compound  case  method  remark  adsorption energy (negative if bound) [eV]
H2S adsorbed on amorphous SiO2 with 2.1 OSiMe3 and 2.1 OH per nm²  coverage 0.69 per nm², intact  HSE06-D3//r²SCAN+rVV10  not checked against measurements; one small patch, and a learned potential made the glass; the surface is metastable, as it has a lower form  -0.39
GaMe3 adsorbed on Si(100)-(2×1), with one Cl on each dimer atom  coverage 0.85 per nm², intact  CCSD(T)-corrected RPA+rSE//r²SCAN+rVV10  not checked against measurements; at best metastable, as a reacted form is lower in r2SCAN+rVV10  -0.36